Computed values

crystal & symmetry & method & volume [Å³/atom] \\
\hline
Sr2PtZrO6 & No. 225 & r2SCAN & 13.2 \\